DFT results

- freestanding ZrO$_{2}$ membrane with (111) faces and 5 cation layers, derived from the centrosymmetric Pbcn polymorph, indexed on a 5.0 × 5.6 × 5.2 Å cell, in-plane lattice relaxed, with areas as cut, bare: r2SCAN+rVV10 (remark: not checked against measurements; the Pbcn crystal isn't quite a minimum; the film left that phase as it relaxed, and what it became depends on the search; the k-mesh can miss a band edge) ionisation energy (mean of both faces) 7.16 eV, electron affinity (mean of both faces) 2.71 eV, calculated band gap (counting any surface states) 4.45 eV
- a free-standing (100) film of 8 cation layers cut from polar orthorhombic (Pca21) HfO2, polar axis c, with 2 H2O taken up on each face per 25 Å² cell: one-shot HSE06 on r2SCAN+rVV10 orbitals and geometries (remark: not checked against measurements; sensitive to the arrangement of H; the k-mesh can miss a band edge) ionisation energy (mean of both faces) 7.07 eV, electron affinity (mean of both faces) 0.77 eV, calculated band gap (counting any surface states) 6.30 eV